DFT results

TaN(001)/a-HfO2/TaN(001) MIM structure with 4.8 added oxygen atoms per nm², added O atom (bonded to 4 Ta at 1.99 to 2.07 Å; 3.2 Å into the electrode from the electrode's outer plane) at interstitial O (3.2 Å into the electrode from the electrode's outer plane) in a stack by r²SCAN (remark: one small model of the interface; the stack has a lower, rebuilt form; includes a wider rearrangement of the stack) -> Bader charge on O in the ground state -1.27 e
OH-terminated amorphous Ta2O5 (4.7 OH nm⁻²), surface O atom (bonded to H and Ta, and to Ti of the adsorbate; donating an H bond to O; 1.1 Å below the adsorbate-free surface's top heavy atom) beside the adsorbed product of the step O-Ti(OiPr)3* + H2O → O-Ti(OH)(OiPr)2* + iPrOH (earlier: Ti(OiPr)4 binds at O-H and loses OiPr as iPrOH), coverage 0.79 per nm² by r2SCAN on r2SCAN+rVV10 geometries (remark: one small patch, and a learned potential made the glass; the surface is metastable, as it has a lower form; the product may have lower forms) -> Bader charge on O in the ground state -1.30 e, Bader charge of O with the core hole (hole charge included) -0.83 e
bixbyite In2O3 [Ia-3], Ga_In-N_O associate, charge +1, on the In site with 6 O at 2.13 to 2.23 Å by r²SCAN -> Bader charge on a single O atom at 1.8 Å from the defect centre -0.93 e, Bader charge on a single O atom at 2.4 Å from the defect centre -1.29 e, avg. Bader charge (2 O sites, 2.5 Å from defect center) -1.29 e, Bader charge on a single O atom at 2.7 Å from the defect centre -1.28 e, Bader charge on a single In atom at 3.0 Å from the defect centre 1.88 e, avg. Bader charge (2 In sites, 3.1 Å from defect center) 1.89 e
beta-Ga2O3, Hf_Ga-O_i associate, charge -1, on the Ga site with 6 O at 1.94 to 2.07 Å by r²SCAN -> Bader charge on a single O atom at 1.0 Å from the defect centre -1.27 e, avg. Bader charge (2 O sites, 1.9 Å from defect center) -1.29 e, avg. Bader charge (2 Ga sites, 2.3 Å from defect center) 1.95 e, Bader charge on a single O atom at 2.4 Å from the defect centre -1.33 e, Bader charge on a single O atom at 2.6 Å from the defect centre -1.31 e, Bader charge on a single O atom at 2.8 Å from the defect centre -1.31 e